Calculated properties

Formula & Symmetry & Theory & Remark & Result \\
\hline
tetragonal TaNb$_2$Ge$_2$ & No. 127 & r2SCAN & doubtful: two programs disagree under PBEsol & extinction coefficient at 589 nm 3.281 \\
monoclinic Sr$_2$Pd$_3$Au$_3$Ga$_2$ & No. 12 & SCAN & doubtful & extinction coefficient at 589 nm 3.551 \\
Bi2Sb2SeTe5 & P2/m & rev-vdW-DF2 & doubtful & extinction coefficient at 589 nm 6.169 \\
monoclinic HfTaNb$_4$B$_8$ & No. 12 & PBEsol & doubtful: two programs disagree under PBEsol & extinction coefficient at 589 nm 2.858 \\
Sc2In3AlN6 & P31m & SCAN & doubtful & extinction coefficient at 589 nm 0.253 \\
Sc2NiPtCu2Sn2 & P-4m2 & r2SCAN & doubtful: two programs disagree under PBEsol & extinction coefficient at 589 nm 3.332 \\
rhombohedral Sr$_2$SnPbH$_{12}$ & No. 148 & PBEsol & doubtful: two programs disagree under PBEsol & extinction coefficient at 589 nm 0.954; refractive index at 193 nm 1.823 \\
Sn4SO7 & R3 & PBEsol & doubtful & extinction coefficient at 589 nm 0.314 \\
orthorhombic VSe & No. 62 & r2SCAN & doubtful: two programs disagree under PBEsol & extinction coefficient at 589 nm 2.508 \\
triclinic ordered FeGe$_4$As$_{1.5}$P$_{2.5}$ & No. 1 & r2SCAN & doubtful & extinction coefficient at 589 nm 1.062 \\
orthorhombic CsHg$_2$TlTe$_4$ & No. 23 & PBEsol & doubtful: two programs disagree under PBEsol & extinction coefficient at 589 nm 1.233 \\
tetragonal ordered SnSe$_{0.5}$Te$_{0.5}$ & No. 141 & r2SCAN & doubtful: two programs disagree under PBEsol & extinction coefficient at 589 nm 5.259 \\
CdHgZn3Se5 & Cm & r2SCAN & doubtful & extinction coefficient at 589 nm 0.277 \\
orthorhombic ordered Nb$_3$Al$_{0.5}$Ga$_{0.5}$C & No. 38 & r2SCAN & doubtful: two programs disagree under PBEsol & extinction coefficient at 589 nm 3.075 \\
orthorhombic HfAl$_3$ & No. 69 & PBEsol & doubtful: two programs disagree under PBEsol & extinction coefficient at 589 nm 2.843 \\